TaHfSe4 [P2/m], +2.25% shear strain between [010] and [001]; PBE+D3(BJ); DOS within ~0.2 eV of EF: 0.355 states/eV per atom; E_strain: 1.903 meV atom⁻¹; shearing stress: 1.210 GPa
Ta2NbPO10 [Pm]; PBE; mass density: 5.733 g cm⁻³; nearest-neighbor distance averaged over all atoms: 1.775 angstrom; a: 4.044 angstrom; b-axis length: 3.779 angstrom; unit-cell parameter c: 12.24 angstrom; interaxial angle β in the conventional cell: 90.58 deg
hexagonal WMoS2Se2 [P-6m2], +3.6% (0001) biaxial strain, out-of-plane dimension fixed; PBE+D3(BJ); nearest-neighbor distance averaged over all atoms: 2.495 angstrom; min. Se–1NN distance: 2.545 angstrom; largest Se–ligand distance in the first coordination shell: 2.545 angstrom
orthorhombic Cd3V2O8 [Pmc21]; PBE+U; largest on-site spin moment: 0.000 Bohr magnetons
CsCl-type LiAg; PBEsol (remark: doubtful); average Fermi velocity: 8.716 10⁵ m/s
trigonal B3PSb2 [P3m1], under biaxial strain of +2% in the (0001) plane; r2SCAN; me*: 0.37 m0
vacancy-ordered double perovskite K2SnBr6 [Fm-3m]; PBEsol; isotropic Poisson ratio (VRH): 0.296; polycrystalline longitudinal sound velocity: 2.420 km/s; isotropic aggregate VS: 1.303 km/s; Debye temperature derived from elastic moduli: 135.9 K
orthorhombic SnGa [Aem2]; r2SCAN; V/N: 25.4 Å³ per atom
WCo2Al [Fm-3m], spins alternating (111) planes; SCAN (remark: doubtful: it includes the strain energy of another functional's geometry); energy difference ΔE relative to the calculation started from ferromagnetic (FM) order: 230.7 meV per Co atom
rhombohedral Zn3TeO6 [R3], -3.6% (0001) biaxial strain, out-of-plane dimension fixed; HSE06@PBE; calculated energy gap: 3.53 eV
MnTiO3 [R3c], -1.5% biaxial strain in the (0001) plane; mBJ; net spin moment: 0.00 μ_B/atom
ZrSnTe4, 2D slab, uniaxial strain εxx = +1.6%, x ∥ shortest lattice vector; PBE; workfunction: 5.17 eV
tetragonal Nb3Ga2 [P4/mbm]; RPBE; DOS within ~0.2 eV of EF: 0.409 states/eV per atom
hexagonal TaNbC2 [P-6m2], under biaxial strain of +1.2% in the (11-20) plane; PBE; a: 3.078 angstrom; unit-cell parameter c: 5.821 angstrom; mass density: 10.46 g cm⁻³; nearest-neighbor distance averaged over all atoms: 2.284 angstrom; min. C–1NN distance: 2.282 angstrom; largest C–ligand distance in the first coordination shell: 2.303 angstrom
rhombohedral InAl3O6 [R3]; PBEsol; me*: 0.36 m0
2H-CuGaO2, under biaxial strain of +1.6% in the (0001) plane; PBE; strain perpendicular to the (0001) plane: -0.652 %
rhombohedral In3GaO6 [R3], under biaxial strain of -0.8% in the (0001) plane; PBE; calculated lowest direct band-gap energy E_dir: 1.301 eV
trigonal Mo2SSe3 [P3m1], under biaxial strain of -1% in the (0001) plane; GFN1-xTB (tight binding) (remark: doubtful: it relaxed to a cell whose proportions differ from the given one's by over 8%); me*: 0.94 m0
HfSnO4 [Cmmm], +0.8% biaxial strain in the (100) plane; PBE (remark: without LO-TO splitting); highest-frequency Γ mode without LO–TO splitting: 725 cm-1
tetragonal SrCaTi2O6 [I-42m], under biaxial strain of +0.8% in the (001) plane; PBEsol (remark: doubtful); me*: 0.78 m0
NbTi3O8 [Immm], -1% biaxial strain in the (001) plane; GFN1-xTB (tight binding); V/N: 9.3 Å³ per atom
tetragonal Hf4Zr2SiGeO16 [P-4m2]; PBEsol; V/N: 12.2 Å³ per atom
tetragonal Ti2TaNbRu4 [P4/mmm], +2% (001) biaxial strain, out-of-plane dimension fixed; PBEsol (remark: doubtful); DOS within ~0.2 eV of EF: 0.885 states/eV per atom
rhombohedral HgGeO3 [R32]; SevenNet-l3i5 (machine-learned potential); G_VRH: 24.47 GPa; Hill Young's modulus EH: 69.39 GPa; second-order elastic constant C11: 208.9 GPa; second-order elastic constant C12: 172.1 GPa; second-order elastic constant C13: 80.73 GPa; second-order elastic constant C33: 201.5 GPa
orthorhombic Fe4O3F5 [Amm2]; PBEsol; calculated energy gap: 0.00 eV
rock-salt TiN [Fm-3m], -1.5% biaxial strain in the (001) plane; PET-MAD-S 1.6 (machine-learned potential); lowest zone-centre optic mode frequency (negative when imaginary): 526.2 cm-1
hexagonal Ir11Ni [P-6m2], +2.4% uniaxial strain parallel to [1-100]; PBE; DOS within ~0.4 eV of EF: 1.337 states/eV per atom; uniaxial normal stress (compression negative): 10.27 GPa
trigonal TiWC [P3m1]; PET-OMat-S (machine-learned potential); bulk elastic modulus: 223 GPa
hexagonal ZrMoSe4 [P-6m2], with the lattice vectors of ZrMoS4; rev-vdW-DF2; DOS within ~0.2 eV of EF: 0.250 states/eV per atom
cubic BAs [F-43m]; PBE+D3; me*: 0.29 m0
orthorhombic In6Cr2SnO8 [Immm]; PBE+U; largest on-site spin moment: 3.710 Bohr magnetons
tetragonal LaFe2P2 [I4/mmm]; PBE; DOS within ~0.2 eV of EF: 0.667 states/eV per atom